First-principles data

crystal; space group; system; theory; calculated smallest direct gap [eV]
tetragonal WPb2TeO8; I-4, No. 82; with the lattice vectors of Ba2WTeO8; DFT-r2SCAN; 3.237